Simulation summary

ordered Cd₀.₅Hg₀.₅Te in P-4m2 by SOGGA11-X => computed smallest direct gap 2.214 eV
Ba3 In2 O6 in I4/mmm, +1% strain applied along the [110] axis by DFT-PBEsol => computed smallest direct gap 1.457 eV